Within HSE06+SOC, Sr2SnSe3 in Immm is found to have an undoped Seebeck coefficient α at 900 K (scattering rate ∝ DOS) of -709 μV K⁻¹.